Simulation summary

| Formula | Symmetry | Theory | μ_spin(Ce) [μB] |
|---|---|---|---|
| CePt | Cmcm | SCAN | 0.66 |